DFT results

CrRh2Sn (P4/mmm), Pt substituting for Rh, 1 in 16 by DFT (LDA) -> near-Fermi-level density of states (DOS, window half-width ≈ 0.4 eV) 0.836 states/eV per atom, spin polarization near the Fermi level 51.17 %, cell spin magnetic moment 27.78 Bohr magnetons, largest local spin magnetic moment μ_spin 3.037 Bohr magnetons
Sc3AuGa2 (P4/mmm), (110) surface plane, 7.2 Å thick film by SOGGA -> computed bandgap energy 0.0 eV
Ti7MoCN3 (Cm), neutral Mo interstitial, 36-atom cell by r²SCAN+SOC -> near-Fermi-level density of states (DOS, window half-width ≈ 0.4 eV) 0.507 states/eV per atom
TaWS2Se2, Sb substituting for Se (next to 1 Ta and 2 W) in a sheet, 1 in 12 by rMS-RPBEl (remark: doubtful: it includes the strain energy of another functional's geometry) -> substitution energy E_sub 1.7 eV
ordered CdS0.6Se0.4 (Immm), neutral selenium-site vacancy, 30-atom supercell, referenced to the pure elements by r²SCAN+D4+SOC (remark: doubtful: it includes the strain energy of another functional's geometry) -> E_form 2.7 eV
Au2Cu (Pnma) by DFT-r2SCAN -> near-Fermi-level density of states (DOS, window half-width ≈ 0.4 eV) 0.287 states/eV per atom
rutile WO2 (P42/mnm), (101) surface plane, 4.7 Å thick film by DFT-r2SCAN -> surface energy per unit area 1.3 J/m2
MoCo2Al (Fm-3m) by DFT-HSE06 -> near-Fermi-level density of states (DOS, window half-width ≈ 0.2 eV) 0.322 states/eV per atom, spin polarization near the Fermi level 96.74 %, largest local spin magnetic moment μ_spin 1.535 Bohr magnetons
Ca3Mg2In3 (Immm) by mBEEF -> near-Fermi-level density of states (DOS, window half-width ≈ 0.2 eV) 0.407 states/eV per atom
CdGePAs (Cc), (010) surface plane, 16.5 Å thick film by DFT-PBEsol -> IP 5.1 eV
Pt6PdNi (P4/mmm), neutral palladium antisite on the platinum site (next to 4 Pd and 8 Pt), periodic cell with 32 atoms by DFT-r2SCAN (remark: doubtful: the cells may be in different spin or electronic states, so their differences needn't come from the stated change) -> maximum host-atom displacement 0.021 Å
1T-PtS2, calcium substitutional on platinum, 1 out of 9 by GFN1-xTB (tight binding) (remark: doubtful: it relaxed to a cell whose proportions differ from the given one's by over 8%) -> computed gap between the highest occupied and lowest unoccupied levels 0.000 eV
Sc6Zn6SnSi2 (C2/m) by WC (remark: doubtful: it includes the strain energy of another functional's geometry) -> mixing enthalpy with respect to Cmmm Sc2Zn2Sn and Cmmm Sc2Zn2Si 11.10 meV per atom
Ca2RuRh3Si4 (P-4m2), iridium substitutional on rhodium (site 2 of 3), 1 out of 12 by DFT-r2SCAN -> cell parameter a 4.103 Å, cell length c 9.919 Å, mean dopant-site bond length (CN = 4) 2.383 Å, volumetric strain based on volume per atom 0.010 %
BaCuGe3, (100)-cut slab, slab thickness of about 9 Å, indexed in the ordered cell, Cu atoms nearest the surface replaced with Ag by optPBE-vdW -> electron work function 3.7 eV
Sc3GeTe2 (Fddd), (001) surface, 12.0 Å film by r²SCAN+SOC (remark: doubtful: it includes the strain energy of another functional's geometry) -> surface energy per unit area 1.4 J/m2